DFT results

Ca₂Co₂Si [#71] | r2SCAN meta-GGA | density: 4.03 g/cc | signed distance to the hull of all other phases (positive above): 163 meV per atom | energy of cohesion: 3.82 eV per atom | DOS at the Fermi level: 0.41 per eV per atom
LiNi₃B₂ [#180] | r2SCAN meta-GGA | density: 5.97 g/cc | energy of cohesion: 5.00 eV per atom | DOS at the Fermi level: 0.23 per eV per atom
Cr(SO₄)F [#15] | r2SCAN+U | density: 3.46 g/cc
GdPt [#62] | r2SCAN meta-GGA | density: 12.94 g/cc | energy of cohesion: 6.13 eV per atom | DOS at the Fermi level: 0.53 per eV per atom
Tl₄CuInTe₄ [#23] | r2SCAN+rVV10 | density: 7.46 g/cc | signed distance to the hull of all other phases (positive above): 79 meV per atom | energy of cohesion: 2.90 eV per atom
ordered Rb₀.₂Li₀.₈Br [#4] | r2SCAN+rVV10 | density: 3.07 g/cc
Tl2CdCl4 [P4/mmm] | r2SCAN+rVV10 | density: 5.04 g/cc | signed distance to the hull of all other phases (positive above): 138 meV per atom | energy of cohesion: 2.81 eV per atom
MnCo₄Ga₂Al [#123] | r2SCAN meta-GGA | density: 8.15 g/cc | signed distance to the hull of all other phases (positive above): 4 meV per atom | energy of cohesion: 4.22 eV per atom | DOS at the Fermi level: 0.36 per eV per atom